Computed values

Within r2SCAN meta-GGA, the (011) face of HfZnAl [No. 74] (remark: on the Hf side of (011), next to Al and Hf) is found to have a r2SCAN energy of CO2 fragments coadsorbed on neighboring sites of -3.67 eV.